DFT results

1. 4H-SiC, (V<sub>C</sub>–S<sub>C</sub>) defect complex, most stable geometry for each charge state: HSE06 (remark: not checked against measurements) relaxation volume (charge 0) 7.9 Å³, slope of the formation energy with tensile biaxial strain in the (001) plane (charge 0) -127 meV/%, slope of the formation energy with tensile strain under uniaxial stress along [100] (charge 0, minimum over orientations) -172 meV/%, slope of the formation energy with tensile strain under uniaxial stress along [100] (charge 0, maximum over orientations) 64 meV/%
2. amorphous oxide of Ga and Zn in the atomic ratio 2:1, Ga atom (neighbours O at 1.92, 1.92, 1.94 and 2.04 Å; H at 1.67 Å; nearest metal Ga at 2.72 Å; 1.67 Å from the defect) at an O vacancy holding one H (charge 0; as H on metal; the missing O was bonded to 2 Ga and 2 Zn; nearest metals Ga at 1.8 Å, Ga at 2.0 Å, Zn at 2.1 Å, Zn at 2.7 Å and Zn at 2.8 Å): LAK on r2SCAN geometries (remark: a learned potential made the glass; this form is never the stable one in HSE06) net s spin on the atom (in its PAW sphere) -0.006 electrons, net p spin on the atom (in its PAW sphere) 0.006 electrons, net d spin on the atom (in its PAW sphere) 0.012 electrons
3. Al2O3 on Ge(001), Ge atom (bonded to 1 N at 1.92 Å and 3 Ge at 2.46 to 2.60 Å; bonded to the added N; 1.9 Å into the Ge from the interface) at a Ge dangling bond (backed by three Ge) with N in place of the Ge (charge 0; 1.2 Å into the Ge from the interface) in a stack: HSE06 ΔSCF (remark: atoms' shifts narrowly missed their lab check; one small model of the interface) core-level Ge 2p binding-energy shift (relative to the same atom without the defect) 0.56 eV
4. O vacancy near the interface of SiO<sub>2</sub> on a Si<sub>0.5</sub>Ge<sub>0.5</sub>(001) layer strained to the Si lattice, 5.7 Å into the amorphous SiO2 from interface 1, total charge 0, reaction: Si-Si + a free H atom → Si• + H-Si, or a bridge of H: r2SCAN+rVV10 (remark: one path at one site in one model; not checked against measurements) reverse barrier 1.66 eV
5. α-cristobalite SiO<sub>2</sub>(101) surface with 4.9 single silanol groups per nm², band of the symmetric C-H stretch of CH3 bonded to C (mixed with the antisymmetric C-H stretch of CH2 bonded to C and N; 3 modes per cell) at the reacting site after the step O-H* + Hf(NEtMe)4 → O-Hf(NEtMe)3* + HNEtMe, cell covering 1.6 square nanometres: r2SCAN+rVV10 (remark: such values missed their lab check in r2SCAN+rVV10; the product may have lower forms) harmonic wavenumber of the band's lowest mode 3009 cm-1, harmonic wavenumber of the band's highest mode 3015 cm-1
6. HfZrO<sub>4</sub> (hafnium zirconium oxide) (No. 65), Ba<sub>Zr</sub>: DD-RSH-CAM (remark: this charge state isn't settled) distance from the Ba atom to its nearest neighbour, O (charge +2) 2.36 Å, displacement of the Ba atom from the lattice site (charge +2) 0.57 Å, distance from the Ba atom to its nearest neighbour, O (charge -1) 2.39 Å, displacement of the Ba atom from the lattice site (charge -1) 0.44 Å, distance from the Ba atom to its nearest neighbour, O (charge -2) 2.40 Å, displacement of the Ba atom from the lattice site (charge -2) 0.31 Å
7. a-InGaZnO<sub>4</sub> (low density, 5.24 g/cc), H atom (neighbours Zn at 1.75 Å (which has 2 O), In at 1.90 Å (3 O); nearest O at 2.53 and 2.93 Å) at an O vacancy holding one H (charge 0; as H on metal; the missing O was bonded to 2 In, 1 Ga and 1 Zn; nearest metals Zn at 1.7 Å, Ga at 1.9 Å, In at 2.3 Å, In at 2.6 Å and In at 3.9 Å): HSE06 on r2SCAN geometries (remark: not checked against measurements; a learned potential made the glass; this form is never the stable one in HSE06) isotropic ¹H hyperfine coupling 113 MHz, principal ¹H hyperfine value (smallest in size) 106 MHz, principal ¹H hyperfine value (middle in size) 106 MHz, principal ¹H hyperfine value (largest in size) 127 MHz
8. hexagonal ZnO (zinc oxide) (No. 186), WZ, [2-1-13] tension, other σ<sub>ij</sub> = 0: r2SCAN strain energy (at 15% tensile strain) 92.8 meV/atom, strain energy (at 17.5% tensile strain) 123.2 meV/atom, strain energy (at 19% tensile strain) 143.0 meV/atom, strain energy (at 19.6% tensile strain) 149.7 meV/atom, strain energy (at 20% tensile strain) 155.0 meV/atom, strain energy (at 20.3% tensile strain) 158.9 meV/atom
9. single F atom inserted into amorphous Ta<sub>75</sub>Si<sub>25</sub>, single-cell value, site of lowest energy, neighbors Ta (2.18 Å), Ta (2.18 Å), Ta (2.23 Å), Ta (2.25 Å): r2SCAN (remark: a learned potential made the glass) Bader charge of F -0.85 e, rough partial volume of F 7.5 Å³, largest displacement of a host atom (one of Ta) 0.53 Å
10. bare (100)-oriented germanium surface with asymmetric dimers in a primitive (2×2) pattern, Cl atom (in Cl3Ti; bonded to Ti; Cl-Ti 2.19 Å) of the adsorbed product of the step TiCl4 → TiCl3* + Cl*, 0.78 nm⁻² coverage: HSE06 ΔSCF on r2SCAN+rVV10 geometries (remark: its lab check passed, but had no case like this; the product may have lower forms; less sure, as electrons probably drifted into a level that the hole pulls down) core-level Cl 2p3/2 binding energy (from the vacuum level of the adsorbate-free surface, calibrated to one measured line) 203.93 eV
11. H elimination from adsorbed SiH<sub>4</sub> to adsorbed SiH<sub>3</sub> on Si-terminated RhSi(011) (MnP-type, lattice axes b < a < c) carrying 8.8 Cl/nm², 1.58 nm² of surface per periodic cell: rev-vdW-DF2 (remark: this method missed its lab check on clean surfaces' barriers; any barrier to entering the layer is left out; the saddle is mainly another motion than the bond's breaking) energy of the transition state relative to the gas-phase reactant 0.11 eV
12. Si2N2O (Cmc21), vanadium (V, which isn't a vacancy) on Si's site, charge 0, spin 1/2, about C1 symmetry, nucleus: Si with 1 O at 1.62 Å and 3 N at 1.72 Å, 3.03 Å from the atom with the most spin, mean of 2 alike: HSE06 (remark: the isotropic part lacks core polarization) principal ²⁹Si hyperfine value (smallest in size) -25.8 MHz, principal ²⁹Si hyperfine value (middle in size) -26.2 MHz, principal ²⁹Si hyperfine value (largest in size) -31.7 MHz